{"formula": "a-SiO₂ with OH coverage of 4.1 nm⁻²", "case": "C atom (in C3H9HfNO; bonded to 3 H and C) of the adsorbed product of the step (O)2Hf(NEtMe)2* + H2O → (O)2Hf(NEtMe)(OH)* + HNEtMe (earlier: Hf(NEtMe)4 binds at O-H and loses NEtMe as HNEtMe, then the grafted group loses NEtMe as HNEtMe to another O-H), coverage = 0.69/nm2", "xc": "PBEsol ΔSCF on r2SCAN+rVV10 geometries", "remark": "its lab check passed, but had no case like this; one small patch, and a learned potential made the glass; the surface is metastable, as it has a lower form; the product may have lower forms", "E_B(C 1s) (adsorbate-free surface E_vac = 0, calibrated to one experimental line) [eV]": 289.96}